Compound & System & Theory & Remark & Result \\
\hline
amorphous TiO2 film surface with an areal OH density of 4.1/nm² & HfCl4 adsorbed on a full inhibitor layer of pyridine (bound by pyridine + H* → C5H6N*; 1.4 per nm²), less one molecule per cell,, 1.46 nm² of surface per supercell & r2SCAN+rVV10 & one patch of a glass that a learned potential made & shortest distance from the molecule's Cl to the surface's Ti 2.59 Å; shortest distance from the molecule's Hf to the surface's O 2.13 Å; height of the precursor's Hf above the undisturbed layer's top heavy atom 0.9 Å; net Bader charge of the adsorbed molecule -0.10 e \\
phosphosilicate glass with one P to eight Si (modelled as Si32P4O74) & one H2O molecule, at one cell's lowest site, centred 2.3 Å from the nearest atom of the undisturbed glass, closest contact H to O 2.00 Å, at rest & r2SCAN+rVV10 & the glass is a bond-switching model & Bader charge of the molecule 0.02 e; longest bond length in the molecule 0.987 Å; largest displacement of an atom of the glass 0.42 Å; strain energy of the glass 1.02 eV \\
low-density a-InGaZnO4 model with ρ = 5.53 g·cm⁻³ & O atom (bonded to 3 In and 1 Zn; 3.64 Å from the defect) at an O vacancy (charge 0; the missing O was bonded to 3 In and 1 Zn; nearest metals In at 1.7 Å, Zn at 2.0 Å, In at 2.5 Å, In at 2.9 Å and In at 2.9 Å) & r2SCAN & not checked against measurements; a learned potential made the glass; with the core hole its sign may differ & initial-state O 1s binding-energy shift (relative to its element's mean in the defect-free film) 0.10 eV; initial-state O 1s binding-energy shift (relative to the same atom without the defect) -0.15 eV \\
gaseous CoCl2(C2H4) & - & PBE0-D3(BJ) & - & Co-Cl distance (centre to ligand) 2.133 Å; Co-C distance (centre to ligand) 2.244 Å; intrinsic atomic orbital charge on the central Co 1.21 e; Bader charge on the central Co 1.14 e \\
one Ta atom on defect-free freestanding single-layer 1H-MoSe2 & - & r2SCAN+rVV10 & this method missed its lab check; a lower state that displaces an atom of the sheet isn't counted & binding energy (at its deepest site, against the free atom, positive if bound) 4.24 eV; energy relative to bulk Ta (at its deepest site) 4.07 eV \\
Si(100)-(2×1) with one OH and one H on each dimer (OH all on the same side of the row) and adsorbed CO & molecularly adsorbed at 0.85 per nm² & r2SCAN+rVV10 & at best metastable, as a reacted form is lower in r2SCAN+rVV10 & deformation energy of the surface 0.04 eV; deformation energy of the adsorbate 0.00 eV; interaction energy of the deformed adsorbate and surface -0.25 eV; nonlocal dispersion term of the adsorption energy -0.09 eV; zero-point energy change on adsorption 0.03 eV; highest harmonic wavenumber of the adsorbate 2213 cm-1 \\
bare Ru(0001) surface & one impact of a neutral 15 eV Ar atom, at normal incidence, aiming point 0.1 Å from the center of the largest gap between surface atoms, line of incidence 1.46 and 1.58 Å from two surface Ru atoms, substrate at 0 K, depths relative to the highest substrate atom, positive into the substrate & r2SCAN molecular dynamics & one trajectory, not a mean & kinetic energy of the slab (at 177.7 fs) 6.92 eV \\
reaction MoH2Cp2* → MoHCp2* + H* on Mo(110) precovered with 4.6 NH per nm² & slab area 1.75 × 10⁻¹⁴ cm² per cell & harmonic transition-state theory on rev-vdW-DF2 & this method missed its lab check on clean surfaces' barriers; may be too fast, as any rise to the separated fragments isn't counted & log10 of the forward rate constant in s⁻¹ (200 °C) 11.8; log10 of the forward rate constant in s⁻¹ (300 °C) 12.1; log10 of the forward rate constant in s⁻¹ (400 °C) 12.3; log10 of the reaction probability per collision from the gas (300 °C, if the layer doesn't block it) 0.0 \\
amorphous indium zinc oxide with an atomic In:Zn ratio of 1:1 & Zn atom (bonded to 4 O at 1.93 to 2.10 Å), undefected host, quenched structure no. 1 & r2SCAN & such values missed their lab check; a learned potential made the glass & quadrupole coupling C_Q of ⁶⁷Zn 24.8 MHz; field-gradient asymmetry η 0.81 \\
gas-phase reaction HfF(OH)3 → Hf(OH)3 + F & - & a collision-limit estimate on PBE0-D3(BJ) & not checked against measurements & log10 of an upper bound on the high-pressure rate constant in s⁻¹ (200 °C) -54.8; log10 of an upper bound on the high-pressure rate constant in s⁻¹ (300 °C) -42.4; log10 of an upper bound on the high-pressure rate constant in s⁻¹ (400 °C) -33.7 \\
initially bare AlN(10-10), after adsorbing 6.5 HF per nm² & 0.93 nm² cell & r2SCAN+rVV10 & - & mean Bader charge before the modification (surface N bonded to 1 H of the added atoms) -2.42 e; mean Bader charge after the modification (surface N bonded to 1 H of the added atoms) -2.09 e; mean length of the intact back bonds to Al before the modification (surface N bonded to 1 H of the added atoms) 1.804 Å; mean length of the intact back bonds to Al after the modification (surface N bonded to 1 H of the added atoms) 1.886 Å \\
amorphous HfO2 film surface with an areal OH density of 6.7/nm² & reaction RuCp2 → Ru(C5H5)* + C5H5* (RuCp2 = bis(cyclopentadienyl)ruthenium), 1.19 nm² of surface per supercell & HSE06-D3(BJ)//r2SCAN+rVV10 & not checked against measurements; one patch of a glass that a learned potential made & reaction energy (from the separated reactants to the adsorbed products) 0.77 eV \\